Calculated properties

At the PBEsol level, S diffusion along the Σ9 (114)[1-10] symmetric tilt grain boundary in fcc Cu (remark: the same calculation in r2SCAN missed its lab check) shows a segregation energy from its most stable site in bulk Cu (negative if bound) of -0.49 eV.